Computed values

1. Ca2ScPt2 (C2/c): DFT (r2SCAN) interband ε2 (0.5 eV) 56, interband ε2 (0.75 eV) 39, interband ε2 (1 eV) 34, interband ε2 (1.25 eV) 26, interband ε2 (1.5 eV) 20, interband ε2 (2 eV) 12
2. SrCu3Si (Imma): DFT (r2SCAN) interband ε2 (3 eV) 10, interband ε2 (5 eV) 4.8
3. Y2Mg3Au9 (C222): DFT (r2SCAN) interband ε2 (0.5 eV) 77, interband ε2 (0.75 eV) 48, interband ε2 (1 eV) 30, interband ε2 (1.25 eV) 32, interband ε2 (1.5 eV) 22, interband ε2 (2 eV) 18
4. ScB4 (P4/mbm): DFT (r2SCAN) interband ε2 (0.5 eV) 51, interband ε2 (0.75 eV) 38, interband ε2 (1 eV) 23, interband ε2 (1.25 eV) 13, interband ε2 (1.5 eV) 9.0, interband ε2 (2 eV) 10
5. Ga3Ir4Mg (R-3m): DFT (r2SCAN) interband ε2 (3 eV) 14, interband ε2 (5 eV) 7.0
6. Pd2FeV (P4/mmm): DFT (r2SCAN) interband ε2 (0.5 eV) 39, interband ε2 (0.75 eV) 47, interband ε2 (1 eV) 41, interband ε2 (1.25 eV) 39, interband ε2 (1.5 eV) 44, interband ε2 (2 eV) 38
7. Zn5Au2La (Immm): DFT (r2SCAN) interband ε2 (3 eV) 8.5, interband ε2 (5 eV) 6.5
8. Hf2Zn2In (P4/mbm): DFT (r2SCAN) interband ε2 (3 eV) 14, interband ε2 (5 eV) 11
9. Cu2Pd5Sr2Sb (P4/mbm): DFT (r2SCAN) interband ε2 (0.5 eV) 34, interband ε2 (0.75 eV) 20, interband ε2 (1 eV) 18, interband ε2 (1.25 eV) 26, interband ε2 (1.5 eV) 27, interband ε2 (2 eV) 24
10. AgYbGe (P-62m): DFT (r2SCAN) interband ε2 (0.5 eV) 39, interband ε2 (0.75 eV) 26, interband ε2 (1 eV) 17, interband ε2 (1.25 eV) 11, interband ε2 (1.5 eV) 11, interband ε2 (2 eV) 15
11. Al4Au3PtSr2 (P-4m2): DFT (r2SCAN) interband ε2 (0.5 eV) 70, interband ε2 (0.75 eV) 65, interband ε2 (1 eV) 45, interband ε2 (1.25 eV) 26, interband ε2 (1.5 eV) 21, interband ε2 (2 eV) 14
12. Ni3Y2 (Immm): DFT (r2SCAN) interband ε2 (0.5 eV) 60, interband ε2 (0.75 eV) 43, interband ε2 (1 eV) 32, interband ε2 (1.25 eV) 28, interband ε2 (1.5 eV) 27, interband ε2 (2 eV) 22
13. GaPd2Ca5 (I4/mcm): DFT (r2SCAN) interband ε2 (0.5 eV) 68, interband ε2 (0.75 eV) 44, interband ε2 (1 eV) 35, interband ε2 (1.25 eV) 32, interband ε2 (1.5 eV) 23, interband ε2 (2 eV) 11
14. copper indium sulfide (CuInS2) (R3m): DFT (r2SCAN) interband ε2 (0.5 eV) 5.8, interband ε2 (0.75 eV) 2.6, interband ε2 (1 eV) 1.9, interband ε2 (1.25 eV) 2.3, interband ε2 (1.5 eV) 2.4, interband ε2 (2 eV) 4.1
15. AuPtLa (C2/m): DFT (r2SCAN) interband ε2 (0.5 eV) 57, interband ε2 (0.75 eV) 28, interband ε2 (1 eV) 23, interband ε2 (1.25 eV) 18, interband ε2 (1.5 eV) 15, interband ε2 (2 eV) 13
16. AlRu3Hf2 (P4/mmm): DFT (r2SCAN) interband ε2 (0.5 eV) 21, interband ε2 (0.75 eV) 7.1, interband ε2 (1 eV) 6.4, interband ε2 (1.25 eV) 9.3, interband ε2 (1.5 eV) 14, interband ε2 (2 eV) 15
17. Sn3Pd2RhLa3 (P-62m): DFT (r2SCAN) interband ε2 (3 eV) 14, interband ε2 (5 eV) 8.4
18. In5PdSr (P4/mmm): DFT (r2SCAN) interband ε2 (0.5 eV) 68, interband ε2 (0.75 eV) 56, interband ε2 (1 eV) 52, interband ε2 (1.25 eV) 44, interband ε2 (1.5 eV) 36, interband ε2 (2 eV) 19
19. AlNi6Sc5 (Immm): DFT (r2SCAN) interband ε2 (3 eV) 13, interband ε2 (5 eV) 12
20. Pd3Mg2Ca (P4/mmm): DFT (r2SCAN) interband ε2 (3 eV) 5.9, interband ε2 (5 eV) 4.1
21. RhSrBaAs (Amm2): r²SCAN+rVV10 interband ε2 (0.5 eV) 2.1, interband ε2 (0.75 eV) 5.9, interband ε2 (1 eV) 6.4, interband ε2 (1.25 eV) 5.7, interband ε2 (1.5 eV) 10, interband ε2 (2 eV) 24
22. palladium ditelluride (PdTe2) (Cmce): r²SCAN+rVV10 interband ε2 (0.5 eV) 69, interband ε2 (0.75 eV) 49, interband ε2 (1 eV) 38, interband ε2 (1.25 eV) 34, interband ε2 (1.5 eV) 33, interband ε2 (2 eV) 23
23. Mg2Rh4GaSn (P4/mmm): DFT (r2SCAN) interband ε2 (0.5 eV) 15, interband ε2 (0.75 eV) 18, interband ε2 (1 eV) 23, interband ε2 (1.25 eV) 26, interband ε2 (1.5 eV) 23, interband ε2 (2 eV) 18
24. rock-salt yttrium monoselenide: DFT (r2SCAN) interband ε2 (0.5 eV) 3.6, interband ε2 (0.75 eV) 2.0, interband ε2 (1 eV) 1.8, interband ε2 (1.25 eV) 1.7, interband ε2 (1.5 eV) 1.7, interband ε2 (2 eV) 1.4
25. Sc8BiS4 (I4/m): DFT (r2SCAN) interband ε2 (0.5 eV) 59, interband ε2 (0.75 eV) 51, interband ε2 (1 eV) 36, interband ε2 (1.25 eV) 22, interband ε2 (1.5 eV) 17, interband ε2 (2 eV) 14
26. Y2Sc (R3m): DFT (r2SCAN) interband ε2 (3 eV) 9.8, interband ε2 (5 eV) 3.5
27. Cu2PtPd (Cmmm): DFT (r2SCAN) interband ε2 (0.5 eV) 60, interband ε2 (0.75 eV) 41, interband ε2 (1 eV) 32, interband ε2 (1.25 eV) 24, interband ε2 (1.5 eV) 21, interband ε2 (2 eV) 15
28. Zn3AuCo2 (Cmmm): DFT (r2SCAN) interband ε2 (0.5 eV) 42, interband ε2 (0.75 eV) 23, interband ε2 (1 eV) 15, interband ε2 (1.25 eV) 15, interband ε2 (1.5 eV) 18, interband ε2 (2 eV) 19
29. GaCuFe2 (I4/mmm): DFT (r2SCAN) interband ε2 (3 eV) 11, interband ε2 (5 eV) 9.8
30. LaSb2O6 (P-31m): DFT (r2SCAN) interband ε2 (0.5 eV) 0.00, interband ε2 (0.75 eV) 0.07, interband ε2 (1 eV) 0.24, interband ε2 (1.25 eV) 0.33, interband ε2 (1.5 eV) 0.11, interband ε2 (2 eV) 1.4
31. GaZn2Zr (P4/mmm): DFT (r2SCAN) interband ε2 (0.5 eV) 19, interband ε2 (0.75 eV) 19, interband ε2 (1 eV) 19, interband ε2 (1.25 eV) 18, interband ε2 (1.5 eV) 15, interband ε2 (2 eV) 12
32. Zr2CrAl3 (P63/mmc): DFT (r2SCAN) interband ε2 (0.5 eV) 30, interband ε2 (0.75 eV) 29, interband ε2 (1 eV) 31, interband ε2 (1.25 eV) 27, interband ε2 (1.5 eV) 27, interband ε2 (2 eV) 23